{"compound": "orthorhombic CsNaBi₂Ti₄O₁₂", "space_group": "Amm2, #38", "method": "DFT-PBEsol", "volume [A^3/atom]": 13.6}